Calculated properties

Calculations on the reaction CH3C(O)O* → CH2C(O)O* + H* on Ru(0001) with r2SCAN+rVV10//rev-vdW-DF2 (remark: the same calculation in rev-vdW-DF2 missed its lab check) yield an E_TS − E_IS, with the adsorbed reactant as initial state of 0.75 eV.
Calculations on the reaction MoF2* → MoF* + F* on Mo(110) with optB88-vdW//rev-vdW-DF2 (remark: the same calculation in rev-vdW-DF2 missed its lab check) yield an E_TS − E_IS, with the adsorbed reactant as initial state of 0.93 eV.
With r2SCAN+rVV10//rev-vdW-DF2, we obtain for the dissociation of adsorbed RhCl2 into adsorbed RhCl and Cl on Rh(111) (remark: the same calculation in rev-vdW-DF2 missed its lab check; the slab's lower magnetic state isn't used) an E_TS − E_IS, with the adsorbed reactant as initial state of 0.32 eV.
Calculations on the reaction CH3C(C)OH* → CH3C(C)O* + H* on Ir(111) with RPBE//rev-vdW-DF2 yield an E_TS − E_IS, with the adsorbed reactant as initial state of 0.38 eV.
With r2SCAN+rVV10//rev-vdW-DF2, we obtain for CH3NH2(ads) → CH2NH2(ads) + H(ads) on C54-TiSi2(131) (Si/Ti termination, a < b < c) (remark: the same calculation in rev-vdW-DF2 missed its lab check) an E_TS − E_IS, with the adsorbed reactant as initial state of 1.05 eV and a transition-state energy referenced to the vapor-phase reactant of -0.69 eV.